DFT results

Compound	Symmetry	System	Theory	Remark	Equilibrium activation energy of diffusion by Nb vacancies, from its most stable site (Nb-rich) [eV]	Equilibrium activation energy of diffusion by Nb vacancies, from its most stable site (N-rich) [eV]
Nb4N3	I4/mmm	dissolved Ca, rich limits set by the pure elements or spontaneous vacancies, ignoring other compounds	optB86b-vdW on r2SCAN geometries	the same calculation in r2SCAN missed its lab check	5.39	3.38